Cu6MnWSe8 (P-4m2, #115) by DFT-r2SCAN → d(log moment)/d(log volume) -0.15, bulk modulus under hydrostatic loading 37.0 GPa